Computed values

1. CaZn2N2 in P-3m1, No. 164: DD-RSH-CAM with spin-orbit coupling calculated DD-RSH-CAM E_g(min. direct) − E_g(fundamental) 0.00 eV
2. Na2TeI6 in R-3, No. 148: DD-RSH-CAM with spin-orbit coupling calculated DD-RSH-CAM E_g(min. direct) − E_g(fundamental) 0.12 eV
3. MgSiF6 in Fm-3m, No. 225: DD-RSH-CAM calculated DD-RSH-CAM E_g(min. direct) − E_g(fundamental) 0.00 eV
4. RaAg2GeS4 in I-42m, No. 121: DD-RSH-CAM with spin-orbit coupling calculated DD-RSH-CAM E_g(min. direct) − E_g(fundamental) 0.69 eV
5. Li2BeH4 in I4_1/a, No. 88: DD-RSH-CAM calculated DD-RSH-CAM E_g(min. direct) − E_g(fundamental) 0.86 eV
6. SrCaHf2O6 in R3, No. 146: DD-RSH-CAM with spin-orbit coupling calculated DD-RSH-CAM E_g(min. direct) − E_g(fundamental) 0.07 eV
7. Na5LiSb2 in P-4m2, No. 115: DD-RSH-CAM with spin-orbit coupling calculated DD-RSH-CAM E_g(min. direct) − E_g(fundamental) 0.03 eV
8. Ca3SbCl3 in Pm-3m: DD-RSH-CAM with spin-orbit coupling calculated DD-RSH-CAM E_g(min. direct) − E_g(fundamental) 0.00 eV
9. Al3PSe3 in C222_1, No. 20: DD-RSH-CAM with spin-orbit coupling calculated DD-RSH-CAM E_g(min. direct) − E_g(fundamental) 0.00 eV
10. RbCdAs in P6_3/mmc, No. 194: DD-RSH-CAM with spin-orbit coupling calculated DD-RSH-CAM E_g(min. direct) − E_g(fundamental) 0.00 eV
11. PbBiO2Br in P4/mmm: DD-RSH-CAM with spin-orbit coupling calculated DD-RSH-CAM E_g(min. direct) − E_g(fundamental) 0.19 eV
12. Tl2InBr3 in Cmcm, No. 63: DD-RSH-CAM with spin-orbit coupling calculated DD-RSH-CAM E_g(min. direct) − E_g(fundamental) 0.00 eV
13. TlLaO2 in R-3m, No. 166: DD-RSH-CAM with spin-orbit coupling calculated DD-RSH-CAM E_g(min. direct) − E_g(fundamental) 0.09 eV
14. KHSO4 in P1, No. 1: DD-RSH-CAM calculated DD-RSH-CAM E_g(min. direct) − E_g(fundamental) 0.16 eV
15. InCl in R3: DD-RSH-CAM with spin-orbit coupling calculated DD-RSH-CAM E_g(min. direct) − E_g(fundamental) 0.05 eV
16. Ba4MgHgP4 in Cm, No. 8: DD-RSH-CAM with spin-orbit coupling calculated DD-RSH-CAM E_g(min. direct) − E_g(fundamental) 0.00 eV
17. CsLuSiS4 in P2_12_12_1, No. 19: DD-RSH-CAM with spin-orbit coupling calculated DD-RSH-CAM E_g(min. direct) − E_g(fundamental) 0.04 eV
18. Cs2KBiBr6 in P-3m1, No. 164: DD-RSH-CAM with spin-orbit coupling calculated DD-RSH-CAM E_g(min. direct) − E_g(fundamental) 0.32 eV
19. gamma-In2Se3: DD-RSH-CAM with spin-orbit coupling calculated DD-RSH-CAM E_g(min. direct) − E_g(fundamental) 0.00 eV
20. MgHfF6 in Fm-3m, No. 225: DD-RSH-CAM with spin-orbit coupling calculated DD-RSH-CAM E_g(min. direct) − E_g(fundamental) 0.00 eV
21. Mg2H(BH4)3 in Cc, No. 9: DD-RSH-CAM calculated DD-RSH-CAM E_g(min. direct) − E_g(fundamental) 0.00 eV
22. HgXe in Pm-3m: DD-RSH-CAM with spin-orbit coupling calculated DD-RSH-CAM E_g(min. direct) − E_g(fundamental) 0.02 eV
23. HfZrO4 in I-4m2, No. 119: DD-RSH-CAM with spin-orbit coupling calculated DD-RSH-CAM E_g(min. direct) − E_g(fundamental) 0.23 eV
24. Sr3P2N3 in Cmce, No. 64: DD-RSH-CAM with spin-orbit coupling calculated DD-RSH-CAM E_g(min. direct) − E_g(fundamental) 0.28 eV